According to r2SCAN ΔSCF, an O atom (neighbours Zn at 1.94 Å (which has 4 O), Zn at 1.96 Å (4 O), In at 2.00 Å (4 O); 3.72 Å from the defect) at an O vacancy (charge 0; the missing O was bonded to 1 In, 1 Ga and 1 Zn; nearest metals Zn at 1.7 Å, In at 1.7 Å, Ga at 2.8 Å, In at 3.1 Å and Ga at 3.3 Å) in a-InGaZnO4 at a low density of 5.24 g/cm³ (remark: not checked against measurements; a learned potential made the glass) has a ΔBE(O 1s) relative to the O mean in the defect-free film of -0.70 eV.